TaWTiN$_3$ [P$\bar{6}$2m, no. 189] / MACE-MPA-0 (machine-learned potential) / formation energy -0.9 eV per atom
PtCo3Sn2Si2 [Pm] / r²SCAN / formation energy -0.1 eV per atom
ZrVN$_2$ [R$\bar{3}$m, no. 166] / r²SCAN (remark: doubtful: it includes the strain energy of another functional's geometry) / formation energy -1.5 eV per atom
Co$_2$FeZn [P4/mmm, no. 123] / PBEsol / formation energy 0.0 eV per atom